Within ωB97X-D3(BJ), gaseous SiH2Me2 (name: dimethylsilane) is found to have a r(Si-H) (center to ligand) of 1.489 angstrom, a r(Si-C) (center to ligand) of 1.873 angstrom, a bond angle ∠(C–Si–C) of 111 °, a carbon–silicon–hydrogen angle of 110 ° and a bond angle ∠(H–Si–H) of 107 °.

gaseous SiH3(hfac) (name: (hexafluoroacetylacetonato)silane) was studied in ωB97X-D3(BJ), where its r(Si-H) (center to ligand) equals 1.478 angstrom, its distance from the Si centre to the nearest ligand O atom equals 1.693 angstrom, its maximum centre-to-ligand Si–O distance equals 2.743 angstrom, its θ$_{min}$(H–Si–H) equals 109 °, its maximum H-Si-H angle equals 115 ° and its min ∠H-Si-O equals 71 °.

Within B3LYP-D4/C-PCM, the third transition state in the aqueous cleavage of the Si-H bond of Si-H on the dimer of a nine-atom cage cut from Si(100) and capped with H (a cluster model of silicon) by F⁻ (3 further explicit waters, etchant at 1 mol/L, associative path; at this point: Si-H breaks and H transfer) is found to have a distance between the central Si and the leaving H of 2.082 angstrom and a magnitude of the imaginary wavenumber of 789 cm-1.

the second intermediate in the aqueous cleavage of the Si-H bond of Si(GeH3)(OH)2-H (a cluster model of SiGe) by F⁻ (3 further explicit waters, etchant at 1 mol/L, associative path; at this point: with the bond broken and a new group on the center) was studied in B3LYP-D4/C-PCM, where its distance between the central Si and the leaving H equals 3.425 angstrom, its length of the new Si-F bond equals 1.632 angstrom and its new bond–leaving group bond angle equals 135 °.

gaseous SiH2(SMe)⁻ (singlet, anion of: dihydrido(methanethiolato)silicon) was studied in ωB97X-D3(BJ), where its r(Si-H) (center to ligand) equals 1.538 angstrom, its distance between the silicon and sulfur atoms equals 2.229 angstrom, its bond angle ∠(H–Si–H) equals 94 ° and its hydrogen–silicon–sulfur angle equals 96 °.

gaseous SiHFBr⁺ (singlet, cation of: bromofluorosilyl radical) was studied in ωB97X-D3(BJ), where its distance between the silicon and hydrogen atoms equals 1.461 angstrom, its distance between the silicon and fluorine atoms equals 1.543 angstrom, its distance between the silicon and bromine atoms equals 2.079 angstrom, its bromine–silicon–fluorine angle equals 119 °, its bromine–silicon–hydrogen angle equals 125 ° and its fluorine–silicon–hydrogen angle equals 116 °.

the first transition state in the aqueous oxidation of the Si-H bond of Si(OSiH3)2(SiH3)-H (a cluster model of silicon's native oxide) by H2O2 (3 further explicit waters, etchant at 1 mol/L, multistep oxidation; at this point: Si-O forms and H transfer) was studied in B3LYP-D4/C-PCM, where its distance between the central Si and the leaving H equals 1.483 angstrom, its magnitude of the imaginary wavenumber equals 396 cm-1, its length of the forming Si–O bond equals 1.972 angstrom and its ∠(forming bond, bond to LG) equals 85 °.

gas-phase ligand exchange between SiH$_{2}$I$_{2}$ and Al(CH$_{3}$)$_{3}$ to form SiHI$_{2}$CH$_{3}$ and AlH(CH$_{3}$)$_{2}$ was studied in ωB97X-D3(BJ), where its length of the reacting Si–H bond in the first reactant equals 1.48 angstrom, its Mayer bond order in reactant 1 of the Si–H bond involved in the reaction equals 0.94, its Hirshfeld charge of Si in the first reactant equals 0.24 e, its length of the reacting Al–C bond in the second reactant equals 1.96 angstrom, its second-reactant Mayer bond order for the Al–C bond that undergoes reaction equals 1.05 and its Hirshfeld charge at the Al center of the second reactant equals 0.59 e.

the transition state of the gas-phase abstraction SiHF3 + H → SiF3 + H2 (doublet path) was studied in ωB97X-D3(BJ), where its length of the Si-H bond being cleaved equals 1.65 angstrom, its MBO of the breaking Si–H bond equals 0.64, its length of the forming H–H bond equals 1.04 angstrom and its MBO of the forming H–H bond equals 0.33.

Within B3LYP-D4/C-PCM, the first transition state in the aqueous cleavage of the Si-H bond of Si(GeH3)(SiH3)(OH)-H (a cluster model of SiGe) by HF2⁻ (3 further explicit waters, etchant at 1 mol/L, associative path; at this point: Si-F forms) is found to have a distance between the central Si and the leaving H of 1.486 angstrom, a magnitude of the imaginary wavenumber of 102 cm-1, a length of the forming Si–F bond of 2.127 angstrom and a ∠(forming bond, bond to LG) of 81 °.

Within ωB97X-D3(BJ), gaseous SiH2(OMe)2 (name: dimethoxysilane) is found to have a r(Si-H) (center to ligand) of 1.482 angstrom, a r(Si-O) (center to ligand) of 1.640 angstrom, a bond angle ∠(H–Si–H) of 113 °, a min ∠H-Si-O of 105 °, a largest hydrogen–silicon–oxygen bond angle of 111 ° and a bond angle ∠(O–Si–O) of 113 °.

the first transition state in the aqueous oxidation of the Si-H bond of Si(GeH3)F2-H (a cluster model of SiGe) by H2O2 (3 further explicit waters, etchant at 1 mol/L, multistep oxidation; at this point: Si-O forms and H transfer) was studied in B3LYP-D4/C-PCM, where its distance between the central Si and the leaving H equals 1.482 angstrom, its magnitude of the imaginary wavenumber equals 398 cm-1, its length of the forming Si–O bond equals 1.936 angstrom and its ∠(forming bond, bond to LG) equals 80 °.

Within ωB97X-D3(BJ), the reactant complex of the gas-phase oxidative addition MoCp2 + SiH2Cl2 → MoH(SiHCl2)Cp2 (triplet) is found to have a silicon–hydrogen distance for the bond that the reaction cleaves of 1.47 angstrom, a Si-H MBO (bond broken on reaction) of 0.94, a molybdenum–silicon distance for the bond that the reaction forms of 4.39 angstrom, a Mo-Si Mayer bond order (bond formed by the reaction) of 0.00, a molybdenum–hydrogen distance for the bond that the reaction forms of 3.38 angstrom and a Mo-H Mayer bond order (bond formed by the reaction) of 0.00.

Within ωB97X-D3(BJ), gaseous SiH3Cl (name: chlorosilane) is found to have a r(Si-H) (center to ligand) of 1.477 angstrom, a distance between the silicon and chlorine atoms of 2.054 angstrom, a chlorine–silicon–hydrogen angle of 108 ° and a bond angle ∠(H–Si–H) of 110 °.

the gas-phase insertion SiH2I2 + SiCl2 → SiHCl2SiHI2 was studied in ωB97X-D3(BJ), where its separation in the product of the silicon and hydrogen atoms whose bond was cleaved equals 3.18 angstrom, its Si–H Mayer bond order in the product (broken bond) equals 0.00, its Si-Si distance (new bond in the product) equals 2.31 Å, its Si-Si Mayer bond order (new bond in the product) equals 0.91, its newly formed Si–H bond distance in the product equals 1.48 angstrom and its BO_Mayer(Si–H) of the new bond in the product equals 0.94.

the second transition state in the aqueous oxidation of the Si-H bond of Si(SiH3)F2-H (a cluster model of silicon) by HO2⁻ (3 further explicit waters, etchant at 1 mol/L, multistep oxidation; at this point: H-O forms, Si-H breaks, O-O breaks and H transfer) was studied in B3LYP-D4/C-PCM, where its distance between the central Si and the leaving H equals 1.612 angstrom and its magnitude of the imaginary wavenumber equals 672 cm-1.